| Compound | Symmetry | Case | Theory | Result |
|---|---|---|---|---|
| ZrTiSe₄ | P2/m, no. 10 | under uniaxial strain of -3% in the [010] direction, other dimensions fixed | rVV10 | average DOS within approximately ±0.2 eV of the Fermi level 0.227 states/eV per atom; E_strain 7.815 meV atom⁻¹; uniaxial normal stress (compression negative) -3.349 GPa |
| ScNb2O6 | P21 | - | r²SCAN-L | average DOS within approximately ±0.4 eV of the Fermi level 0.402 states/eV per atom |
| Ni₂AuIn | P4/mmm, no. 123 | - | PET-OMat-S (machine-learned potential) | volume per atom 14.9 Å3/atom |
| Tl2FeSe2 | Ibam | on the lattice of K2FeSe2 | HLE16 | largest single-site spin moment (m_max) 3.352 μB |
| V₆SnSi | Pm3̄, no. 200 | - | SevenNet-0 (machine-learned potential) | volume per atom 14.1 Å3/atom |
| CsRbOsO₄ | I4̄, no. 82 | I4̄ ordering, 100% unlike pairs | GGA-PBEsol | volume per atom 26.2 Å3/atom |
| Mg₂Cd₃S₄Se | I4̄m2, no. 119 | - | GGA-PBEsol | volume per atom 24.6 Å3/atom |
| Ga₆AlInAs₇Sb | Cm, no. 8 | uniaxial strain ε = -1% along [001] | r²SCAN | hole effective mass m_h* harmonically averaged over directions 0.148 m₀; E_strain 0.908 meV atom⁻¹; uniaxial normal stress (compression negative) -1.125 GPa |